{"formula": "adsorbate-free Pd(111)", "case": "O atom (bonded to H and C) of intact adsorbed acetic acid, at a coverage of 0.95/nm²", "xc": "PBEsol ΔSCF on r²SCAN+rVV10 geometries", "binding energy of the O 1s photoemission line (zero at the Fermi level, calibrated using one measured line) [eV]": 532.86}
{"formula": "h-boron nitride", "case": "aluminum–boron defect pair (Al_B–B_N), at the measured lattice, charge +1, spin 1/2, about Cs symmetry, nucleus: B with 2 N at 1.40 to 1.46 Å and 1 B at 1.60 Å, 1.6 Å from the atom with the most spin, mean of 2 alike", "xc": "r²SCAN on HSE06 geometries", "¹¹B quadrupolar coupling constant CQ [MHz]": 3.96, "atomic spin population (Voronoi partitioning) [electrons]": 0.024}
{"formula": "Sc in place of one Ti atom in the top plane of the Si/Ti-terminated C54-TiSi2(131) surface", "case": "axes a < b < c", "xc": "rev-vdW-DF2", "remark": "this method missed its lab check on pure metals", "Sc-for-Ti substitution energy vs. solid scandium and titanium [eV]": -0.49, "segregation energy E_seg with respect to the same type of site at a depth of 4.6 Å (negative if this site is favoured) [eV]": -1.14}
{"formula": "F/AlN(0001) at θ = 0.75 F per surface Al", "case": "surface Al atom (bonded to 3 N; 2.1 Å below the adsorbate-free surface's top heavy atom) beside intact adsorbed pyridine, at a coverage of 1.00/nm²", "xc": "PBEsol ΔSCF on r²SCAN+rVV10 geometries", "remark": "its lab check passed, but had no case like this; the slab has an unscreened polarization field; the slab's own field lowers the top's lines by roughly 0.55 eV against the substrate's; its calibration, in a metal, may not carry over; a bond of the surface opens", "Al 2p3/2 BE (vs. E_vac of the adsorbate-free surface, one-point calibration to experiment) [eV]": 80.38}
{"formula": "ruthenium", "sg": "P63/mmc, #194", "case": "W impurity on the (0001) surface, unreconstructed vicinal (01-19) surface, close-packed A-type step (square microfacet), alternating A and B steps, average terrace width 10.5 Å, one W per 8.1 Å of step length, W adatom at an fcc hollow site on the terrace", "xc": "PBEsol", "remark": "not checked against measurements; on a coarse k-mesh", "energy relative to the most stable adatom site on the terrace [eV]": 0.46}
{"formula": "the aqueous cleavage of the Ge-Ge bond of Ge(OH)2F-GeH3 (a cluster model of germanium) by F⁻", "case": "3 further explicit waters, etchant at 1 mol/L, associative path", "xc": "LC-ωPBE-D3(BJ)/SMD//B3LYP-D4", "remark": "this method missed its lab check; the change with temperature is unreliable; B3LYP-D4 and ωB97M-V disagree, so the saddle may be misplaced; a lower path may exist; ωB97M-V's barriers for Ge and SiGe are far above those from measured etch rates", "log10 of the Eyring rate constant per bond (s⁻¹) at 80 °C and 1 M etchant": -13.3}
{"formula": "titanium", "sg": "P63/mmc, #194", "case": "free-standing [2-1-10] nanowire (d = 0.47 nm), 3-atom repeat unit", "xc": "PBEsol on rescaled r²SCAN geometries", "largest local magnetic moment on any atom [Bohr magnetons]": 0.47, "lowest site magnetic moment (largest moment taken as positive) [Bohr magnetons]": 0.42, "net magnetic moment per 3-atom cell (sum of atomic moments) [Bohr magnetons]": 1.35}
{"formula": "rhombohedral Bi2Se3", "sg": "R-3m", "case": "Gd on Bi's site", "xc": "r²SCAN+rVV10", "Bader charge of the Gd atom in charge state 0 [e]": 1.85}
{"formula": "silicon carbide", "sg": "F-43m, #216", "case": "sheared along [1-10] on (110), cell otherwise free to relax", "xc": "PBEsol", "true shear stress τ at γ = 1.4% [GPa]": 1.76, "true shear stress τ at γ = 3.5% [GPa]": 4.39, "true shear stress τ at γ = 7% [GPa]": 8.62, "true shear stress τ at γ = 10.5% [GPa]": 12.6, "true shear stress τ at γ = 14% [GPa]": 16.2, "true shear stress τ at γ = 17.5% [GPa]": 19.5}
{"formula": "a-InGaZnO4 (low density, 5.24 g/cc)", "case": "O atom (neighbours Ga at 1.80 Å (which has 4 O), Zn at 1.91 Å (2 O), In at 2.12 Å (5 O); 3.22 Å from the defect) at an O vacancy (charge 0; the missing O was bonded to 2 In, 1 Ga and 1 Zn; nearest metals Ga at 1.6 Å, Zn at 1.7 Å, In at 2.5 Å, In at 3.2 Å and Ga at 3.8 Å), broadening = 1 eV, energy calibrated to expt. ZnO peak", "xc": "LAK with a full core hole on r²SCAN geometries", "remark": "such values missed their lab check; a learned potential made the glass", "leading-edge position of the O K-edge XAS at σ_abs = 0.25 Mb [eV]": 531.27, "center of gravity of the O K-edge absorption from 528 to 548 eV [eV]": 538.87, "1st peak energy in O K-XANES (of 3 peaks) [eV]": 533.7, "O K-edge NEXAFS peak energy (2nd peak out of 3) [eV]": 540.6, "O K-edge photoabsorption peak location (no. 3 of 3) [eV]": 543.7}
{"formula": "gaseous Sb(tBu)Cl2", "case": "name: (tert-butyl)dichloroantimony", "xc": "PBE0-D3(BJ)//ωB97X-D3(BJ)", "remark": "not checked against measurements", "first vertical ionization energy [eV]": 8.83, "adiabatic ionization energy (AIE) [eV]": 8.28, "adiabatic electron affinity (EA_a) [eV]": 1.45, "vertical electron detachment energy of the anion [eV]": 2.94}
{"formula": "gaseous BiH", "case": "name: bismuth monohydride", "xc": "binary-encounter-Bethe (BEB) theory on G0W0 levels//ωB97X-D3(BJ)", "remark": "this method missed its lab check", "maximum total electron ionization cross section σ_max [Å²]": 6.02}
{"formula": "amorphous In-Zn oxide (In:Zn = 2:1)", "case": "O atom (bonded to 4 In; 3.87 Å from the defect) at an O vacancy (charge 0; the missing O was bonded to 3 In; nearest metals In at 1.7 Å, In at 2.3 Å, In at 2.5 Å, In at 3.0 Å and In at 3.2 Å)", "xc": "r²SCAN", "remark": "such values missed their lab check; a learned potential made the glass; the structure isn't a minimum in HSE06", "¹⁷O quadrupolar coupling constant C_Q [MHz]": 2.85, "ηQ": 0.24}
{"formula": "amorphous indium gallium zinc oxide with an atomic ratio of In:Ga:Zn = 3:1:2", "case": "O atom (bonded to 2 In and 2 Zn; 2.48 Å from the defect) at interstitial H (charge +1; as a hydroxyl; nearest metals In at 2.5 Å, Ga at 2.5 Å, In at 2.6 Å, In at 2.7 Å and Zn at 2.8 Å)", "xc": "r²SCAN", "remark": "not checked against measurements; a learned potential made the glass; without the cell's charged background, about 0.2 eV higher per unit of positive charge; with the core hole its sign may differ", "initial-state O 1s core-level binding energy shift relative to the O average in the defect-free film [eV]": -0.45, "initial-state O 1s core-level binding energy shift relative to the same atom in the defect-free structure [eV]": 0.02}
{"formula": "SiH2Cl2* → SiHCl2* + H* on Ni/Si-terminated NiSi(111) with 1.7 preadsorbed CH2CHCH2 per nm²", "case": "cell cross-section 1.16 nm^2", "xc": "rev-vdW-DF2", "remark": "this method missed its lab check on clean surfaces' barriers; the saddle is mainly another motion than the bond's breaking", "barrier height from the adsorbed reactant to the transition state [eV]": 0.14, "reverse activation barrier from the separately adsorbed products [eV]": 1.44, "saddle-point energy with respect to the gaseous reactant [eV]": -0.28, "ETS(covered) − ETS(clean), both relative to the gas phase [eV]": -0.06}
{"formula": "Zn(C2H5)2 adsorbed on Ir(111) precovered with 2.5 Me-amd per nm²", "case": "1.61 nm² cell, Me-amd: N,N'-dimethylacetamidinate", "xc": "optB88-vdW//rev-vdW-DF2", "remark": "the same calculation in rev-vdW-DF2 missed its lab check on clean surfaces; an adsorbed state may be short-lived", "adsorption energy (negative values indicate binding) [eV]": -1.30}
{"formula": "MoCl4 + SiCl3 → MoCl3 + SiCl4 TS (abstraction, gas phase)", "case": "quartet state", "xc": "ωB97X-D3(BJ)", "unsigned imaginary frequency νi [cm⁻¹]": 140, "length of the additional Mo-Si bond between the two reactants [angstrom]": 2.81, "Mayer bond order of the additional Mo–Si bond between the two reactants": 0.38, "Σq_Hirshfeld (atoms of reactant 1) [e]": -0.05, "net spin population (α − β) on the first reactant moiety": 2.73}
{"formula": "rhodium silicide", "sg": "Pnma, #62", "case": "vacancy-mediated lanthanum diffusion, Si sublattice, paired with V_Si, lattice parameters b < a < c", "xc": "PBEsol on r²SCAN geometries", "remark": "not checked against measurements; may not be converged with the cell's size; the host rearranges differently round the pair and the lone vacancy", "vacancy–solute binding energy, positive for attraction [eV]": 2.02}
{"formula": "an intermediate of the gas-phase silylation Rh(acac)(cod) + SiHCl3 → Rh(SiCl3)(cod) + Hacac", "case": "singlet, whose only reacting bonds are the old Rh-O and the new Rh-Si; Hacac: acetylacetone (enol), acac: acetylacetonate, cod: 1,5-cyclooctadiene", "xc": "ωB97X-D3(BJ)", "r(H–O) for the bond made in the reaction [angstrom]": 2.60, "MBO(H–O) for the bond formed during the reaction": 0.00}
{"formula": "silicon carbodiimide nitride", "sg": "Aea2, #41", "case": "palladium at the carbon position", "xc": "r²SCAN", "remark": "this charge state isn't settled", "nearest-neighbour Pd–N distance, charge state -1 [angstrom]": 1.77, "displacement of Pd from the lattice site in charge state -1 [angstrom]": 0.44, "nearest-neighbour Pd–N distance, charge state -2 [angstrom]": 1.80, "displacement of Pd from the lattice site in charge state -2 [angstrom]": 0.57, "nearest-neighbour Pd–N distance, charge state -3 [angstrom]": 1.99, "displacement of Pd from the lattice site in charge state -3 [angstrom]": 0.84}
{"formula": "rutile tin dioxide", "case": "palladium at the tin position, charge +1, spin 1/2, about C2v symmetry, nucleus: Sn with 6 O at 2.06 to 2.09 Å, 4.87 Å from the atom with the most spin, mean of 4 alike", "xc": "DD-PBE0 on HSE06 geometries", "atomic spin population (Voronoi partitioning) [electrons]": 0.000}
{"formula": "the reaction Co(acac)2* → Co(CH3C(O)CHC(CH2)O)(acac)* + H* on Si-terminated CoSi2(111) precovered with 8.1 H per nm²", "case": "1.49 nm² cell, acac: acetylacetonate", "xc": "r²SCAN+rVV10//rev-vdW-DF2", "remark": "the same calculation in rev-vdW-DF2 missed its lab check on clean surfaces' barriers; the layer has a lower arrangement that the search missed; may be bound too weakly, as this method favours another spin", "barrier height from the adsorbed reactant to the transition state [eV]": 0.66, "saddle-point energy with respect to the gaseous reactant [eV]": -1.11, "ETS(covered) − ETS(clean), both relative to the gas phase [eV]": 0.38}
{"formula": "amorphous Ga-Zn-O with Ga:Zn = 2:1", "case": "Ga atom (bonded to 5 O; 3.51 Å from the defect) at an O vacancy holding two H (charge +2; as one H on metal and a hydroxyl; the missing O was bonded to 2 Ga and 2 Zn; nearest metals Ga at 1.9 Å, Zn at 1.9 Å, Ga at 2.4 Å, Zn at 2.5 Å and Zn at 3.3 Å)", "xc": "r²SCAN", "remark": "such values missed their lab check; a learned potential made the glass", "quadrupole interaction constant C_Q of the ⁷¹Ga nucleus [MHz]": -10.0, "ηQ": 0.61}
{"formula": "H-saturated Ge(110) (one H bonded to each top Ge atom) after 0.7 HCl per nm² have been adsorbed", "case": "1.36 nm^2 surface supercell", "xc": "r²SCAN+rVV10", "remark": "a rebuilt layer, which a real surface needn't reach; this method missed its lab check on level shifts", "shift of the vacuum level from the unmodified surface, relative to the potential deep in the slab [eV]": 0.26}